First-principles data

compound & symmetry & case & method & remark & formation energy [eV per atom] & measured \\
\hline
tetragonal ZrO₂ & - & - & GGA-PBEsol & - & -3.5 & ZrO2 (phase not stated): formation enthalpy = -1097.5 kJ/mol (298 K) \\
tetragonal mercury zinc cadmium telluride Hg₂ZnCdTe₄ & I4̄2m & - & SevenNet-l3i5 (machine-learned potential) & - & -0.3 & - \\
monoclinic nickel palladium silicide Ni₃PdSi₄ & Pm & - & GGA-PBE & - & -0.5 & - \\
tetragonal lead tin selenide Pb₂SnSe₃ & I4/mmm & - & optB86b-vdW & doubtful: it includes the strain energy of another functional's geometry & -0.5 & - \\
trigonal Hf₃W₃C₂N₄ & P321 & - & LDA & - & -1.0 & - \\
triclinic CsZnBAs₂O₈ & P1̄ & - & MACE-MPA-0 (machine-learned potential) & - & -1.8 & - \\
monoclinic lead tin iodide Pb₃SnI₈ & P2/m & nanosheet, 1 layer & PBE+D3(BJ) & - & -0.8 & - \\
orthorhombic In₂AlP₂As & Imm2 & - & GGA-PBE & - & -0.4 & - \\
trigonal Zn₂NCl & P3m1 & - & PET-OMAD-S+D3(BJ) (machine-learned potential) & - & -0.3 & - \\
triclinic SbI₃F₈ & P1̄ & - & LDA & doubtful: it includes the strain energy of another functional's geometry & -1.9 & - \\
SrPbZrTiO6 & Pm & - & r²SCAN & doubtful: it includes the strain energy of another functional's geometry & -3.1 & - \\
cubic zirconium platinum germanide ZrPtGe & F4̄3m & - & GGA-PBE & doubtful: it includes the strain energy of another functional's geometry & -1.0 & - \\
monoclinic cesium potassium indium arsenide Cs₉K₃In₂As₆ & Pm & - & PET-OMat-S (machine-learned potential) & - & -0.4 & - \\
Na2SeO4 & Fddd & - & GGA-PBE & - & -1.4 & formation enthalpy = -254 kcal/mol (298 K) \\
monoclinic TaSnSi₈C₁₀ & Pm & - & rev-vdW-DF2 & doubtful: it includes the strain energy of another functional's geometry & 0.0 & - \\
monoclinic InGaAl₂Se₂S₄ & Pm & - & PET-OMat-S (machine-learned potential) & - & -0.7 & - \\
orthorhombic Hf₂CSi & Imm2 & - & GGA-PBEsol & - & -0.4 & - \\
La2CoNi7Zn2 & P-6m2 & - & optB88-vdW & doubtful: it includes the strain energy of another functional's geometry & -0.3 & - \\
rhombohedral yttrium aluminum oxide YAlO₃ & R3̄c & - & RPBE & doubtful: it includes the strain energy of another functional's geometry & -3.1 & YAlO3 (perovskite, Pnma): formation enthalpy = -1813.4 kJ/mol (298 K) \\
monoclinic SnGeSeS₃ & Pm & - & PBE+D3(BJ) & - & -0.4 & - \\
rhombohedral MoSeTe & R3m & nanosheet, 1 layer & PBE+D3(BJ) & - & -0.3 & - \\
orthorhombic GeHf₂O₆ & C222 & - & GGA-PBEsol & - & -2.8 & - \\
trigonal intermetallic NiCuAl₃ & P3̄m1 & - & r²SCAN & - & -0.4 & - \\
monoclinic Si₂GeS₆ & C2 & - & PET-OMAD-S+D3(BJ) (machine-learned potential) & - & -0.6 & - \\